wurtzite GaN [P63mc], interstitial Ir, charge 0, spin 1/2, about Cs symmetry, nucleus: Ga with 4 N at 1.95 to 1.99 Å and 1 Ir at 2.58 Å, 2.58 Å from the atom with the most spin, mean of 2 alike; DD-PBE0 on HSE06 geometries (remark: the isotropic part lacks core polarization); isotropic hyperfine parameter a(⁶⁹Ga): -11.8 MHz; axial hyperfine coupling constant b of ⁶⁹Ga (with A∥ = a + 2b): 0.62 MHz